crystal, case, method, remark, E_f [eV]
TaMoSe4, "neutral Ta vacancy in a sheet, 36-atom cell, from the pure elements", r²SCAN, doubtful: it includes the strain energy of another functional's geometry, 5.49